{"compound": "Ru2TeS3", "space_group": "R3", "method": "r²SCAN+rVV10", "atomic volume [Å^3/atom]": 16.6}
{"compound": "Ca4Sn3Te7", "space_group": "R-3m", "system": "(0001) slab", "method": "r²SCAN+rVV10", "surface formation energy [J/m²]": 0.40}
{"compound": "YBO3", "space_group": "R-3c", "method": "r²SCAN+rVV10", "area-averaged γ of the equilibrium crystal shape (ECS) [J/m²]": 1.15, "percentage of total facet area from the dominant form in the equilibrium morphology [%]": 72, "Wulff shape flatness": 1.22, "Wulff shape elongation": 1, "sphericity of the equilibrium crystal shape": 0.89, "E_f of a 5 nm nanoparticle [eV per atom]": -3.273}
{"compound": "NaZn2BeGaSe5", "space_group": "P212121", "method": "r2SCAN meta-GGA", "formation energy per atom [eV per atom]": -0.88}
{"compound": "InBi", "space_group": "P4/nmm", "method": "DFT-LDA", "ρ [g cm⁻³]": 9.44, "signed distance to the hull of all other phases (positive above) [meV per atom]": -8, "density of states at the Fermi level [per eV per atom]": 0.20}
{"compound": "Ga7Se10", "space_group": "R32", "method": "HSE06 hybrid DFT", "computed smallest direct gap [eV]": 2.58, "computed Eg (with SOC) [eV]": 2.53}
{"compound": "Ba6Si2O9S", "space_group": "Fm-3m", "method": "r2SCAN meta-GGA", "net spin moment [μB per atom]": 0.00}
{"compound": "Zn8P2SeS3Br2", "space_group": "P-4", "method": "HSE06 hybrid DFT", "computed Eg (with SOC) [eV]": 2.68, "ρ [g cm⁻³]": 4.31, "signed distance to the hull of all other phases (positive above) [meV per atom]": 16}
{"compound": "TaMnSi4", "space_group": "P4/mmm", "method": "r2SCAN meta-GGA", "elastic shear modulus [GPa]": 144, "Young's modulus [GPa]": 336}
{"compound": "Co(H2PO2)Cl·H2O", "space_group": "Pbca", "method": "r²SCAN+U+rVV10", "largest site-resolved magnetic moment [μB]": 2.61, "saturation magnetic polarisation Js [T]": 0.00, "min(E_non-FM) − EFM [meV per magnetic atom]": -3}
{"compound": "Be3N2", "space_group": "R-3c", "method": "r2SCAN meta-GGA", "bulk modulus B0 [GPa]": 221}
{"compound": "BaIrSn2Ge", "space_group": "I4mm", "method": "r2SCAN meta-GGA", "net spin moment [μB per atom]": 0.00}
{"compound": "GaTa2Te2", "space_group": "C2/m", "method": "r2SCAN meta-GGA", "bulk modulus B0 [GPa]": 30}
{"compound": "GaAl2CrVSiO12", "space_group": "P-1", "method": "HSE06 hybrid DFT", "computed band gap Eg [eV]": 2.57}
{"compound": "HfCl2", "space_group": "R3m", "method": "HSE06 hybrid DFT", "computed smallest direct gap [eV]": 2.33}
{"compound": "Dy2Ge2O7", "space_group": "Fd-3m", "method": "r2SCAN meta-GGA", "remark": "4f moments left out", "net spin moment [μB per atom]": 0.00}
{"compound": "Li3MgScZrN4", "space_group": "Cm", "method": "r2SCAN meta-GGA", "net spin moment [μB per atom]": 0.00}
{"compound": "ZrSnO3", "space_group": "P21/c", "method": "r2SCAN meta-GGA", "formation energy per atom [eV per atom]": -2.74}
{"compound": "half-Heusler TiPtGe", "method": "r²SCAN+rVV10", "computed smallest direct gap [eV]": 2.00}
{"compound": "Ta2AuN", "space_group": "P-3m1", "method": "r2SCAN meta-GGA", "net spin moment [μB per atom]": 0.00}
{"compound": "MgMo2O7", "space_group": "Pa-3", "method": "r2SCAN meta-GGA", "formation energy per atom [eV per atom]": -2.31}
{"compound": "GeSiSe3", "space_group": "P21/c", "method": "r²SCAN+D4", "elastic shear modulus [GPa]": 14, "Young's modulus [GPa]": 34}
{"compound": "CuZn2NiS4", "space_group": "I-42m", "method": "r2SCAN meta-GGA", "formation energy per atom [eV per atom]": -0.62}
{"compound": "HgZn6O7", "space_group": "P21", "method": "r²SCAN+rVV10", "net spin moment [μB per atom]": 0.00}